1. Ba2CoAuN (space group P4/mmm): rSCAN (remark: doubtful: it includes the strain energy of another functional's geometry) formation energy from the elements -0.58 eV/atom
2. Ge$_{8}$Si$_{3}$Sn (space group P3m1, No. 156): PET-MAD-S 1.6 (machine-learned potential) formation energy from the elements 0.06 eV/atom
3. AlMo$_{3}$Pt$_{12}$ (space group P4/mmm, No. 123): PET-OMat-S (machine-learned potential) formation energy from the elements -0.30 eV/atom
4. Ag$_{3}$IrPt$_{4}$ (space group P3m1, No. 156): MS-B86bl (remark: doubtful: it includes the strain energy of another functional's geometry) formation energy from the elements 0.12 eV/atom
5. ordered In$_{0.5}$Al$_{0.5}$S$_{0.25}$Te$_{0.75}$ (space group P3m1, No. 156): r2SCAN+D3(BJ) formation energy from the elements -0.49 eV/atom
6. CIN (space group Pmmn, No. 59): PET-OMat-S+D3(BJ) (machine-learned potential) formation energy from the elements 0.34 eV/atom; vs lab value: CIN (R3m): formation enthalpy = 166.2 kJ/mol (298 K)
7. Cu$_{3}$S$_{4}$Zr (space group P$\bar{4}$3m, No. 215): LDA formation energy from the elements -0.67 eV/atom
8. AlCdCuSe$_{3}$ (space group Cm, No. 8): PBEsol formation energy from the elements -0.56 eV/atom
9. Cu$_{5}$PPd (space group P4/mmm, No. 123): PBEsol formation energy from the elements -0.05 eV/atom
10. Al$_{2}$GeIn$_{2}$MgO$_{8}$ (space group Cm, No. 8): PBEsol formation energy from the elements -2.13 eV/atom
11. SnTe$_{2}$ (space group P6$_{3}$mc, No. 186): HSE06+D3(BJ) (remark: doubtful: it includes the strain energy of another functional's geometry) formation energy from the elements -0.14 eV/atom
12. AuH$_{2}$NaS$_{2}$ (space group Pm, No. 6): rev-vdW-DF2 formation energy from the elements -0.36 eV/atom
13. CdCs$_{2}$Se$_{3}$SnTe (space group P2$_{1}$, No. 4): HSE06 formation energy from the elements -0.90 eV/atom
14. Cl$_{6}$InKZn (space group P312, No. 149): SevenNet-0 (machine-learned potential) formation energy from the elements -1.41 eV/atom
15. As$_{5}$B$_{6}$Sb (space group Pm, No. 6): PET-OMat-S (machine-learned potential) formation energy from the elements 0.09 eV/atom
16. Sr4In2Au6Sn3Ge5 (space group Fmm2): HSE06 formation energy from the elements -0.48 eV/atom